corundum (aluminum(III) oxide), point defect Ni_Al, charge -1, spin 1, about C3 symmetry, nucleus: Ni with 6 O at 1.98 to 2.07 Å, part of the defect and with the most spin | r²SCAN on HSE06 geometries (remark: transition-metal guests' couplings missed their lab check; the orbital term is left out, and may be large) | ⁶¹Ni anisotropic hyperfine interaction constant b (A∥ = a + 2b) 1.85 MHz